Relaxed structures from a DFT study of these cases:
- an O vacancy with added 2 H near the interface of SiO2 on Si0.5Ge0.5(001) strained to Si
- an O vacancy near the interface of SiO2 on Si0.5Ge0.5(001) strained to Si

They can include metastable forms and reference structures, such as a clean host or a free molecule. Learned potentials proposed many of the starting structures, and made any amorphous part.

A periodic cell (Ge44H8O68Si89, charge +2), relaxed in r2SCAN:
209
Lattice="10.8886 0 0 0 10.8886 0 0.5626 0.159 30.5215" pbc="T T T"
O 2.852 8.182 0.133
O 8.373 2.686 0.249
Si 1.681 7.097 0.539
Si 4.398 4.141 0.59
Si 3.931 9.338 0.605
Si 1.317 1.234 0.653
Si 7.289 1.543 0.727
Si 7.494 7.354 0.74
Si 9.136 9.108 0.725
Si 9.444 3.804 0.815
Si 2.81 5.414 1.84
Ge 0.14 8.247 1.948
Ge 5.624 8.247 1.927
Si 2.82 0.02 1.987
Ge 5.726 2.807 2.025
Si 8.313 5.514 1.994
Ge 0.128 2.65 2.136
Si 8.301 10.839 2.108
Ge 4.233 1.414 3.336
Ge 4.209 6.787 3.274
Si 1.546 4.108 3.356
Si 7.022 4.172 3.441
Ge 9.725 6.814 3.409
Si 1.499 9.578 3.392
Ge 9.644 1.299 3.525
Si 6.891 9.575 3.457
Si 2.895 8.212 4.735
Si 2.913 2.809 4.776
Si 8.343 2.799 4.849
Ge 0.201 5.429 4.834
Ge 5.575 5.472 4.813
Si 8.327 8.225 4.789
Ge 5.558 0.048 4.856
Ge 0.173 10.844 4.917
Ge 1.581 1.425 6.191
Ge 6.989 1.426 6.23
Si 4.224 4.132 6.219
Si 9.697 4.11 6.232
Ge 1.587 6.856 6.194
Ge 6.992 6.853 6.196
Si 4.185 9.556 6.193
Si 9.639 9.526 6.25
Si 2.907 5.488 7.644
Si 8.338 5.459 7.612
Ge 0.183 8.219 7.648
Ge 5.608 8.258 7.621
Si 2.887 10.919 7.621
Si 8.329 10.913 7.647
Ge 0.206 2.793 7.654
Ge 5.628 2.824 7.659
Ge 4.231 1.415 9.014
Ge 9.694 1.4 9.039
Si 1.588 4.146 9.035
Si 7.041 4.144 9.049
Ge 9.667 6.826 9.022
Si 1.549 9.608 9.018
Si 6.988 9.583 9.031
Ge 4.237 6.884 9.053
Si 2.943 2.827 10.447
Ge 11.066 5.454 10.449
Si 8.333 8.231 10.424
Si 8.395 2.807 10.474
Ge 5.658 5.491 10.457
Si 2.9 8.326 10.452
Ge 5.619 10.937 10.45
Ge 11.074 10.91 10.495
Ge 1.614 1.45 11.837
Ge 7.035 1.418 11.838
Ge 1.544 6.914 11.782
Si 9.644 9.55 11.834
Si 4.299 4.147 11.852
Si 9.741 4.119 11.901
Ge 7.032 6.873 11.882
Si 4.222 9.669 11.883
Si 2.943 5.576 13.137
Ge 5.62 8.313 13.248
Si 2.943 0.169 13.347
Ge 0.286 2.8 13.333
Ge 5.713 2.825 13.294
Si 8.38 5.457 13.287
Ge 11.002 8.21 13.258
Si 8.315 10.871 13.252
Si 1.52 9.615 14.528
Ge 9.704 1.332 14.597
Si 1.734 4.268 14.599
Ge 4.236 6.921 14.614
Si 7.1 4.148 14.738
Si 6.955 9.596 14.715
Ge 4.308 1.588 14.824
Ge 9.648 6.814 14.751
Si 2.805 8.323 15.945
Si 3.556 3.614 15.977
Ge 5.449 5.349 16.029
Si 11.037 10.794 15.969
Si 8.482 2.728 16.091
Ge 11.18 5.438 16.055
Si 8.164 8.119 16.123
Ge 5.652 0.098 16.209
O 1.192 0.93 16.744
Si 10.279 3.648 17.333
Si 1.743 6.78 17.33
Si 9.451 9.647 17.372
Si 4.014 9.686 17.38
Si 7.403 1.148 17.482
H 2.971 6.02 17.648
Ge 6.71 6.934 17.727
O 8.432 10.83 17.842
Si 0.895 1.933 17.992
H 3.111 10.625 18.096
Si 3.384 3.509 18.302
O 4.979 3.311 18.588
H 9.813 4.13 18.646
O 2.339 2.296 18.658
O 1.025 7.175 18.741
O 9.956 8.912 18.736
O 7.025 1.798 18.921
Si 5.266 8.474 18.899
O 10.911 1.087 19.064
H 2.949 4.65 19.122
O 7.419 4.353 19.369
O 9.453 6.364 19.392
Si 6.331 3.147 19.471
Si 10.534 7.584 19.475
Si 7.893 5.904 19.626
O 5.948 9.688 19.792
O 4.577 7.456 19.991
Si 10.798 1.082 20.679
O 5.849 2.993 20.985
O 10.903 7.977 20.994
O 9.227 1.038 21.089
O 0.635 2.419 21.199
O 7.672 6.194 21.217
O 0.61 10.61 21.227
O 4.644 0.675 21.313
Si 5.598 10.26 21.286
O 3.241 2.848 21.542
Si 4.433 7.55 21.616
Si 4.694 2.215 21.816
O 1.519 4.794 21.94
Si 10.869 9.295 21.939
O 2.918 7.123 21.971
O 6.974 10.698 21.983
Si 1.743 3.176 22.095
O 4.805 9.069 22.054
Si 8.526 11.002 22.227
O 9.309 9.589 22.274
O 5.43 6.547 22.387
Si 6.927 6.01 22.656
Si 2.25 5.929 22.835
O 6.923 4.461 23.142
O 0.798 9.024 23.297
O 5.17 2.411 23.352
O 8.698 0.896 23.619
O 1.516 2.642 23.599
O 3.442 5.152 23.607
O 7.586 6.891 23.849
O 1.28 6.542 23.967
Si 6.167 3.426 24.143
H 1.955 3.082 24.334
Si 0.604 7.923 24.464
O 9.935 7.646 24.674
O 7.192 2.534 25.012
Si 8.063 1.173 25.064
Si 3.891 5.073 25.145
O 5.307 4.314 25.19
Si 8.502 7.148 25.161
O 7.146 10.778 25.472
O 2.718 4.172 25.818
O 4.018 6.54 25.8
O 1.234 8.453 25.841
O 8.667 5.754 25.993
O 9.298 1.397 26.086
O 7.907 8.303 26.143
O 5.393 8.814 26.213
H 2.722 10.478 26.212
Si 6.852 9.502 26.424
O 0.756 2.655 26.695
Si 4.506 7.633 26.892
Si 2.075 9.351 26.89
Si 2.04 3.531 27.126
Si 10.149 2.218 27.174
O 9.357 3.598 27.518
Si 8.968 5.176 27.471
O 3.207 8.359 27.539
O 3.149 2.594 27.84
O 5.323 4.146 27.918
O 6.92 10.104 27.945
O 5.389 6.826 28.002
O 1.085 9.944 28.037
O 1.658 4.746 28.117
O 10.208 6.031 28.126
O 5.434 1.452 28.235
O 10.357 1.195 28.427
O 7.625 5.381 28.351
Si 4.603 2.812 28.5
Si 6.035 5.457 28.573
Si 6.187 0.219 28.972
Si 0.591 5.55 29.011
Si 11.03 10.75 29.062
O 1.404 6.753 29.744
O 9.912 9.733 29.677
H 7.764 7.273 29.833
O 5.098 10.244 29.815
O 7.277 0.895 29.962
O 4.446 3.115 30.098
O 10.899 4.528 30.114
H 2.424 2.28 30.151
O 5.76 5.397 30.187
O 0.969 0.282 30.396

A periodic cell (Ge44H8O68Si89, charge +1, net moment 1 μB), relaxed in r2SCAN:
209
Lattice="10.8886 0 0 0 10.8886 0 0.5626 0.159 30.5215" pbc="T T T"
O 2.857 8.16 0.135
O 8.376 2.667 0.253
Si 4.391 4.147 0.615
Si 1.685 7.084 0.571
Si 3.932 9.321 0.61
Si 1.308 1.23 0.685
Si 7.492 7.342 0.74
Si 9.128 9.099 0.724
Si 7.28 1.54 0.75
Si 9.449 3.782 0.827
Si 2.799 5.397 1.863
Ge 5.618 8.225 1.929
Ge 5.712 2.796 2.037
Si 8.308 5.494 1.984
Ge 0.129 8.231 1.951
Si 2.808 10.878 1.989
Si 8.281 10.817 2.11
Ge 0.113 2.633 2.163
Ge 4.215 1.384 3.342
Ge 4.205 6.764 3.291
Si 1.534 4.082 3.381
Si 7.019 4.155 3.45
Ge 9.71 6.789 3.412
Si 1.487 9.55 3.407
Ge 9.626 1.265 3.539
Si 6.877 9.548 3.467
Si 2.875 8.174 4.735
Si 2.888 2.76 4.783
Si 8.321 2.763 4.846
Ge 0.171 5.395 4.84
Ge 5.562 5.434 4.821
Si 8.305 8.187 4.788
Ge 0.149 10.805 4.92
Ge 5.53 10.896 4.858
Ge 1.55 1.376 6.213
Ge 6.962 1.39 6.228
Si 4.204 4.078 6.215
Si 9.666 4.066 6.241
Ge 1.567 6.812 6.198
Ge 6.975 6.819 6.213
Si 4.157 9.509 6.203
Si 9.615 9.482 6.255
Si 2.879 5.418 7.624
Si 8.305 5.404 7.619
Ge 0.151 8.166 7.637
Ge 5.575 8.21 7.629
Si 2.845 10.85 7.627
Si 8.292 10.865 7.632
Ge 0.159 2.739 7.661
Ge 5.588 2.767 7.654
Ge 4.19 1.35 9.01
Si 1.564 4.077 9.028
Ge 4.204 6.799 9.042
Ge 9.653 6.765 9.023
Si 1.512 9.526 9.038
Si 6.953 9.55 9.034
Ge 9.631 1.345 9.052
Si 6.989 4.088 9.051
Si 2.893 2.741 10.442
Ge 11.059 5.383 10.435
Si 2.857 8.198 10.445
Si 8.299 8.175 10.387
Si 8.306 2.744 10.478
Ge 5.604 5.415 10.466
Ge 11.022 10.844 10.473
Ge 5.565 10.885 10.454
Ge 1.566 1.353 11.839
Si 9.702 4.056 11.849
Ge 1.541 6.784 11.843
Ge 7.001 6.823 11.847
Si 4.184 9.544 11.842
Si 9.595 9.482 11.81
Ge 6.913 1.4 11.89
Si 4.232 4.061 11.861
Si 2.917 5.41 13.243
Si 8.378 5.425 13.211
Ge 10.957 8.126 13.216
Ge 5.583 8.224 13.23
Si 8.223 10.794 13.189
Ge 11.086 2.721 13.275
Si 2.871 10.866 13.287
Ge 5.555 2.792 13.399
Ge 9.618 1.238 14.506
Si 1.472 9.451 14.55
Si 1.595 4.107 14.654
Si 7.085 4.182 14.669
Ge 4.25 6.82 14.65
Ge 9.613 6.783 14.733
Si 6.911 9.533 14.694
Ge 4.119 1.361 14.81
Si 8.375 2.661 15.943
Si 10.953 10.721 15.875
Si 2.793 8.161 15.972
Ge 11.093 5.404 16.066
Ge 5.856 5.709 16.089
Si 8.25 8.209 16.104
Si 2.975 2.985 16.227
Ge 5.607 10.895 16.19
O 1.069 0.919 16.584
H 5.837 2.769 16.646
Si 4.913 3.865 17.078
Si 10.056 3.627 17.23
Si 7.327 1.18 17.437
Si 1.747 6.618 17.384
Si 3.98 9.588 17.365
Si 9.442 9.736 17.376
Si 0.774 2.028 17.735
O 2.249 2.732 17.715
H 2.823 5.688 17.829
Ge 6.939 7.135 17.816
O 8.422 10.923 17.879
H 3.055 10.535 18.052
H 9.614 4.053 18.565
O 5.131 3.926 18.703
O 1.083 7.267 18.725
O 9.959 8.978 18.734
O 6.938 1.968 18.818
Si 5.327 8.537 18.91
O 11.21 1.208 19.049
Si 6.426 3.348 19.498
O 7.63 4.44 19.544
O 9.604 6.427 19.509
Si 10.624 7.698 19.488
Si 8.037 6.011 19.72
O 5.921 9.838 19.739
O 4.727 7.516 20.05
Si 10.94 1.243 20.643
O 9.352 1.189 21.007
O 5.914 3.053 20.979
O 11.046 8.158 20.976
O 0.703 2.615 21.156
Si 5.651 10.395 21.248
O 4.652 0.771 21.339
O 7.755 6.36 21.29
O 0.726 10.79 21.269
O 3.293 2.98 21.532
Si 4.556 7.658 21.664
Si 4.732 2.324 21.8
O 7.06 10.882 21.837
O 1.605 4.973 21.896
Si 10.957 9.461 21.932
O 3.027 7.285 22.022
Si 8.606 0.274 22.132
Si 1.807 3.355 22.066
O 4.962 9.176 22.073
O 9.381 9.744 22.197
O 5.502 6.638 22.474
Si 7.005 6.109 22.713
Si 2.324 6.076 22.835
O 6.999 4.546 23.165
O 5.201 2.521 23.341
O 0.817 9.173 23.325
O 8.716 1.021 23.552
O 1.531 2.83 23.566
O 3.47 5.249 23.625
O 1.326 6.679 23.947
O 7.662 6.976 23.912
Si 6.21 3.51 24.144
H 1.988 3.234 24.311
Si 0.658 8.05 24.475
O 10.001 7.748 24.736
Si 8.091 1.225 25.018
O 7.208 2.582 25.012
O 5.352 4.401 25.19
Si 3.92 5.134 25.16
Si 8.576 7.223 25.221
O 7.199 10.806 25.421
O 2.757 4.204 25.816
O 4.022 6.591 25.837
O 1.33 8.567 25.835
O 9.33 1.431 26.039
O 8.732 5.815 26.027
O 7.969 8.369 26.202
O 5.445 8.838 26.2
H 2.787 10.589 26.314
Si 6.89 9.559 26.417
O 0.772 2.678 26.664
Si 4.548 7.68 26.913
Si 2.136 9.431 26.936
Si 2.048 3.559 27.111
Si 10.168 2.236 27.151
O 9.378 3.615 27.502
Si 8.982 5.192 27.498
O 3.268 8.431 27.568
O 3.136 2.616 27.842
O 5.296 4.173 27.924
O 6.924 10.179 27.923
O 5.423 6.856 28.016
O 1.642 4.774 28.089
O 1.11 9.965 28.075
O 10.196 6.041 28.197
O 5.408 1.473 28.254
O 7.617 5.361 28.345
O 10.363 1.199 28.392
Si 4.584 2.836 28.516
Si 6.031 5.468 28.59
Si 6.172 0.242 28.986
Si 0.597 5.538 29.044
Si 11.02 10.767 29.075
O 9.902 9.742 29.673
O 1.416 6.732 29.77
H 7.754 7.27 29.833
O 5.103 10.228 29.812
O 7.26 0.912 29.974
O 4.426 3.137 30.107
O 10.93 4.478 30.123
H 2.431 2.266 30.182
O 5.755 5.401 30.199
O 0.926 0.312 30.417

A periodic cell (Ge44H8O68Si89, charge +1, net moment 1 μB), relaxed in r2SCAN:
209
Lattice="10.8886 0 0 0 10.8886 0 0.5626 0.159 30.5215" pbc="T T T"
O 2.854 8.178 0.129
O 8.371 2.685 0.246
Si 4.397 4.141 0.606
Si 1.681 7.096 0.553
Si 3.927 9.335 0.616
Si 1.318 1.24 0.669
Si 7.286 1.546 0.739
Si 7.496 7.359 0.75
Si 9.138 9.11 0.74
Si 9.438 3.803 0.824
Si 2.805 5.412 1.843
Ge 5.622 8.25 1.932
Si 2.818 0.018 1.992
Ge 5.728 2.81 2.033
Si 8.313 5.515 1.996
Ge 0.144 8.247 1.954
Ge 0.119 2.651 2.143
Si 8.296 10.841 2.11
Ge 4.231 1.414 3.344
Ge 4.207 6.786 3.282
Si 1.544 4.107 3.365
Ge 9.724 6.814 3.415
Si 1.498 9.58 3.406
Ge 9.638 1.297 3.537
Si 7.024 4.176 3.454
Si 6.889 9.577 3.466
Si 2.894 8.213 4.733
Si 2.913 2.81 4.775
Si 8.343 2.8 4.849
Ge 0.198 5.43 4.836
Ge 5.571 5.47 4.815
Si 8.327 8.226 4.787
Ge 5.556 0.048 4.859
Ge 0.17 10.847 4.92
Ge 1.581 1.43 6.196
Ge 6.988 1.43 6.234
Si 4.221 4.131 6.227
Si 9.695 4.109 6.239
Ge 1.587 6.859 6.197
Ge 6.991 6.856 6.198
Si 4.181 9.555 6.199
Si 9.637 9.526 6.256
Si 2.904 5.489 7.638
Si 8.335 5.46 7.606
Ge 0.181 8.221 7.643
Ge 5.61 8.26 7.616
Si 2.883 10.92 7.615
Si 8.327 10.914 7.641
Ge 0.207 2.796 7.652
Ge 5.627 2.825 7.657
Ge 4.229 1.415 9.014
Ge 9.692 1.401 9.039
Si 1.586 4.15 9.037
Ge 9.665 6.826 9.02
Si 1.547 9.611 9.02
Si 6.987 9.587 9.033
Si 7.04 4.147 9.05
Ge 4.235 6.884 9.05
Si 2.942 2.829 10.437
Ge 5.655 5.493 10.447
Ge 11.062 5.454 10.441
Si 8.335 8.235 10.413
Si 2.901 8.328 10.44
Ge 5.616 10.938 10.442
Si 8.395 2.81 10.463
Ge 11.072 10.911 10.485
Ge 7.034 1.42 11.831
Ge 1.612 1.453 11.832
Si 4.297 4.15 11.847
Ge 1.542 6.917 11.774
Si 9.643 9.552 11.831
Si 9.738 4.121 11.899
Ge 7.032 6.877 11.873
Si 4.222 9.668 11.879
Si 2.941 5.58 13.124
Ge 11.003 8.214 13.244
Ge 5.622 8.314 13.232
Si 8.314 10.874 13.24
Si 2.941 0.169 13.329
Ge 0.285 2.804 13.318
Ge 5.713 2.829 13.28
Si 8.375 5.46 13.272
Si 1.518 9.619 14.522
Ge 9.704 1.336 14.589
Si 1.733 4.272 14.589
Ge 4.236 6.924 14.604
Si 7.096 4.152 14.728
Ge 9.645 6.818 14.737
Si 6.953 9.598 14.704
Ge 4.307 1.588 14.81
Si 2.807 8.328 15.931
Si 3.554 3.612 15.959
Ge 5.443 5.347 16.012
Ge 11.176 5.444 16.039
Si 11.035 10.799 15.954
Si 8.479 2.734 16.075
Si 8.163 8.123 16.107
Ge 5.652 0.101 16.194
O 1.189 0.927 16.747
Si 10.276 3.655 17.317
Si 1.739 6.786 17.311
Si 4.014 9.69 17.371
Si 9.448 9.652 17.354
Si 7.403 1.152 17.465
H 2.964 6.024 17.637
Ge 6.705 6.937 17.711
O 8.432 10.835 17.834
Si 0.889 1.943 17.98
H 3.113 10.626 18.092
Si 3.381 3.514 18.282
O 4.973 3.305 18.586
H 9.815 4.134 18.633
O 2.33 2.309 18.654
O 1.023 7.178 18.729
O 9.953 8.919 18.725
O 7.027 1.801 18.91
Si 5.267 8.476 18.887
O 10.906 1.106 19.063
H 2.957 4.657 19.106
O 7.414 4.357 19.366
O 9.45 6.37 19.389
Si 6.331 3.148 19.458
Si 10.532 7.59 19.458
Si 7.886 5.912 19.613
O 5.951 9.687 19.79
O 4.578 7.462 19.988
Si 10.796 1.092 20.674
O 5.856 2.989 20.977
O 10.903 7.983 20.979
O 9.227 1.05 21.093
O 0.636 2.423 21.208
O 7.67 6.196 21.21
O 0.606 10.618 21.222
O 4.641 0.676 21.309
Si 5.598 10.263 21.277
O 3.245 2.854 21.539
Si 4.437 7.555 21.611
Si 4.698 2.218 21.806
O 1.522 4.799 21.941
Si 10.864 9.299 21.924
O 2.922 7.129 21.973
O 6.971 10.709 21.978
Si 1.748 3.181 22.095
O 4.808 9.073 22.054
Si 8.524 0.118 22.223
O 9.304 9.591 22.26
O 5.431 6.553 22.388
Si 6.929 6.014 22.649
Si 2.251 5.936 22.835
O 6.922 4.466 23.14
O 5.171 2.414 23.344
O 0.789 9.028 23.286
O 8.697 0.888 23.621
O 1.528 2.65 23.601
O 3.44 5.159 23.612
O 7.592 6.892 23.845
O 1.274 6.55 23.961
Si 6.166 3.429 24.138
H 1.968 3.092 24.336
Si 0.601 7.933 24.458
O 9.933 7.658 24.679
O 7.192 2.534 25.004
Si 8.061 1.172 25.065
O 5.305 4.312 25.186
Si 3.889 5.074 25.15
Si 8.5 7.152 25.162
O 7.142 10.781 25.476
O 2.716 4.174 25.822
O 4.018 6.541 25.804
O 1.243 8.468 25.827
O 8.67 5.76 25.994
O 9.298 1.402 26.082
O 7.899 8.307 26.141
O 5.388 8.816 26.219
H 2.729 10.484 26.225
Si 6.847 9.507 26.433
O 0.754 2.659 26.699
Si 4.503 7.633 26.9
Si 2.073 9.357 26.893
Si 2.038 3.535 27.135
Si 10.146 2.22 27.178
O 9.352 3.601 27.512
Si 8.967 5.181 27.476
O 3.2 8.357 27.539
O 3.148 2.598 27.844
O 5.32 4.146 27.919
O 6.916 10.109 27.949
O 5.385 6.825 28.006
O 1.073 9.946 28.03
O 1.654 4.753 28.118
O 10.208 6.032 28.127
O 5.428 1.451 28.235
O 7.62 5.384 28.347
O 10.351 1.193 28.424
Si 4.603 2.813 28.509
Si 6.031 5.455 28.583
Si 6.181 0.221 28.985
Si 0.588 5.551 29.023
Si 11.028 10.752 29.07
O 9.915 9.737 29.686
O 1.399 6.753 29.753
H 7.764 7.284 29.841
O 5.092 10.242 29.818
O 7.271 0.902 29.966
O 4.452 3.116 30.102
O 10.89 4.52 30.111
H 2.427 2.295 30.174
O 5.758 5.395 30.191
O 0.981 0.293 30.385

A periodic cell (Ge44H8O68Si89), relaxed in r2SCAN:
209
Lattice="10.8886 0 0 0 10.8886 0 0.5626 0.159 30.5215" pbc="T T T"
O 2.857 8.159 0.139
O 8.371 2.666 0.251
Si 4.396 4.134 0.632
Si 1.691 7.078 0.591
Si 3.926 9.322 0.633
Si 1.315 1.241 0.711
Si 9.138 9.102 0.745
Si 7.279 1.54 0.768
Si 9.442 3.78 0.838
Si 7.494 7.351 0.758
Si 2.797 5.388 1.87
Ge 5.614 8.231 1.944
Si 8.304 5.495 1.993
Ge 0.134 8.226 1.965
Si 2.802 10.879 2.012
Ge 5.714 2.793 2.056
Si 8.276 10.818 2.119
Ge 0.094 2.628 2.179
Ge 4.196 6.767 3.308
Ge 4.208 1.39 3.369
Si 1.522 4.083 3.396
Ge 9.7 6.792 3.43
Si 1.478 9.554 3.434
Si 7.01 4.163 3.476
Si 6.87 9.555 3.487
Ge 9.607 1.266 3.567
Si 2.865 8.178 4.746
Si 2.875 2.771 4.796
Ge 5.543 5.439 4.836
Si 8.295 8.194 4.799
Si 8.308 2.768 4.861
Ge 0.159 5.398 4.853
Ge 0.134 10.811 4.935
Ge 5.523 10.9 4.877
Ge 1.536 1.387 6.23
Si 4.174 4.097 6.245
Ge 1.552 6.824 6.217
Ge 6.961 6.828 6.228
Si 4.142 9.515 6.224
Ge 6.949 1.402 6.257
Si 9.65 4.072 6.263
Si 9.598 9.489 6.278
Si 8.286 5.413 7.627
Ge 5.563 8.219 7.638
Ge 11.025 8.176 7.649
Si 2.828 10.861 7.635
Ge 0.145 2.748 7.67
Ge 5.566 2.787 7.66
Si 2.845 5.436 7.655
Si 8.277 10.87 7.651
Ge 4.163 1.376 9.02
Ge 9.63 6.778 9.037
Ge 9.62 1.355 9.073
Si 1.518 4.094 9.065
Si 6.963 4.106 9.068
Ge 4.184 6.827 9.069
Si 1.496 9.539 9.055
Si 6.933 9.555 9.06
Si 8.282 8.177 10.406
Ge 5.542 10.913 10.447
Si 2.868 2.765 10.452
Si 8.277 2.752 10.476
Ge 5.58 5.435 10.478
Ge 10.993 5.388 10.469
Si 2.842 8.233 10.47
Ge 11.012 10.854 10.488
Ge 1.524 6.783 11.838
Si 9.578 9.495 11.824
Ge 1.546 1.381 11.863
Ge 6.9 1.401 11.9
Si 4.209 4.082 11.877
Si 9.601 4.072 11.895
Ge 6.977 6.83 11.882
Si 4.161 9.62 11.869
Ge 10.945 8.123 13.193
Ge 5.584 8.301 13.205
Si 8.211 10.809 13.21
Ge 11.023 2.738 13.253
Si 2.903 5.435 13.254
Si 8.246 5.384 13.317
Si 2.88 10.955 13.35
Ge 5.547 2.804 13.392
Ge 9.577 1.277 14.535
Si 1.464 9.478 14.497
Si 1.552 4.085 14.614
Ge 4.263 6.902 14.6
Ge 9.585 6.771 14.693
Si 6.902 9.561 14.732
Si 6.922 4.139 14.848
Ge 4.183 1.473 14.922
Si 10.941 10.707 15.806
Si 2.78 8.211 15.926
Si 8.33 2.633 16.05
Ge 11.074 5.409 16.007
Si 8.235 8.15 16.076
Ge 5.638 5.707 16.231
Si 2.955 3.121 16.275
Ge 5.638 10.926 16.291
O 1.081 0.813 16.609
Si 10.104 3.611 17.201
Si 1.845 6.535 17.255
Si 9.543 9.594 17.288
Si 3.69 5.044 17.384
Si 4.009 9.543 17.386
Si 7.475 1.042 17.585
Si 0.784 1.965 17.706
O 2.275 2.619 17.734
H 5.328 3.124 17.683
Ge 6.999 7.043 17.814
O 8.54 10.74 17.91
O 6.071 3.665 17.976
H 3.117 10.438 18.18
H 9.769 4.034 18.569
O 10.228 8.819 18.559
O 1.281 7.007 18.733
H 3.863 4.683 18.814
Si 5.416 8.47 18.882
O 11.17 1.216 19.047
O 7.265 1.721 19.081
Si 6.75 3.229 19.391
Si 10.822 7.576 19.416
O 9.727 6.376 19.529
O 7.871 4.354 19.695
Si 8.162 5.966 19.725
O 6.03 9.773 19.706
O 4.779 7.483 20.041
Si 10.926 1.238 20.639
O 5.683 3.221 20.585
O 11.221 8.132 20.881
O 9.35 1.157 21.039
O 4.742 0.812 21.119
O 0.651 2.62 21.172
Si 5.689 10.394 21.169
O 0.742 10.789 21.244
O 7.802 6.418 21.256
O 3.235 2.926 21.465
Si 4.729 2.366 21.572
Si 4.581 7.679 21.642
Si 11.002 9.414 21.838
O 1.616 4.968 21.895
O 7.067 10.841 21.865
O 3.065 7.268 22.009
O 4.908 9.232 21.999
O 9.398 9.623 22.019
Si 8.635 0.161 22.108
Si 1.785 3.345 22.053
O 5.562 6.726 22.495
Si 7.061 6.161 22.679
Si 2.355 6.067 22.825
O 5.319 2.546 23.069
O 7.038 4.583 23.076
O 0.798 9.15 23.269
O 8.826 0.782 23.581
O 1.544 2.827 23.56
O 3.502 5.228 23.601
O 1.366 6.683 23.938
O 7.743 6.981 23.897
Si 6.263 3.484 23.992
H 1.992 3.242 24.304
Si 0.695 8.061 24.453
O 7.272 2.522 24.804
O 10.057 7.743 24.796
Si 8.131 1.161 24.979
O 5.37 4.272 25.093
Si 3.972 5.074 25.13
Si 8.615 7.223 25.236
O 7.187 10.806 25.454
O 2.789 4.185 25.807
O 4.128 6.521 25.818
O 1.413 8.635 25.761
O 9.335 1.442 26.019
O 8.739 5.811 26.038
O 7.987 8.371 26.201
O 5.459 8.813 26.207
Si 6.896 9.547 26.44
H 2.883 10.59 26.414
O 0.792 2.674 26.647
Si 4.582 7.633 26.909
Si 2.183 9.417 26.947
Si 10.189 2.225 27.137
Si 2.067 3.553 27.109
O 9.401 3.604 27.493
Si 9.002 5.181 27.507
O 3.273 8.349 27.543
O 3.152 2.611 27.844
O 5.316 4.162 27.911
O 6.921 10.154 27.947
O 5.458 6.838 28.025
O 1.651 4.767 28.081
O 1.117 9.917 28.063
O 5.42 1.459 28.242
O 10.217 6.033 28.194
O 10.389 1.169 28.358
O 7.64 5.335 28.358
Si 4.604 2.826 28.517
Si 6.053 5.446 28.605
Si 6.17 0.233 29.005
Si 0.611 5.525 29.056
Si 11.048 10.75 29.07
O 9.926 9.748 29.689
O 1.428 6.718 29.78
H 7.751 7.284 29.849
O 5.088 10.233 29.825
O 7.256 0.913 29.983
O 4.456 3.125 30.103
O 10.928 4.463 30.122
H 2.45 2.315 30.246
O 5.767 5.381 30.206
O 0.984 0.326 30.376
